At the r2SCAN+rVV10 level, the reaction O-H* + HfCl4 → O-HfCl3* + HCl on SiOCH model surface of methylated a-SiO$_{2}$ (2.8 Si-CH$_{3}$/nm², 1.4 OH/nm²) (in-plane cell area 1.45 nm²) (remark: one patch of a glass that a learned potential made; the slab may have a lower form) shows a d_Hf-O (new bond, product state) of 1.90 angstrom.